With r2SCAN+rVV10, we obtain for SrCaMnSe3 (Cmcm) a rate of change of the band gap with pressure of -70.9 meV/GPa, a calculated ∂E_g/∂(ln V) of 2.58 eV, a calculated logarithmic volume derivative of the minimum direct bandgap of 1.37 eV, a normalized volume derivative of the magnetic moment, (V/M)(dM/dV) of 0.07 and a bulk modulus B of 36.4 GPa.

Calculations on CF2Y2 (P-3m1, trigonal) with r²SCAN yield a rate of change of the band gap with pressure of -0.5 meV/GPa, a calculated ∂E_g/∂(ln V) of 0.06 eV, a calculated logarithmic volume derivative of the minimum direct bandgap of 0.44 eV and a bulk modulus B of 124 GPa.